DFT results

- amorphous InGaZnO_x (In/Ga/Zn molar ratio 2/1/2), O atom (bonded to 2 Ga and 1 Zn at 1.82 to 2.01 Å), defect-free, quenched sample 5: HSE06 on r²SCAN geometries (remark: such values missed their lab check; a learned potential made the glass) C_Q(¹⁷O) 5.73 MHz